Simulation summary

[PBEsol] HfNi6Al (P-6m2): bulk modulus = 200 GPa
[MACE-MPA-0 (machine-learned potential)] NiNbSi (P4/nmm): bulk modulus = 208 GPa
[PBEsol] Ru7PdSi4 (I-42m): bulk modulus = 230 GPa
[SevenNet-0 (machine-learned potential)] PdPtMn2 (P4/mmm) (remark: not the ground state): bulk modulus = 160 GPa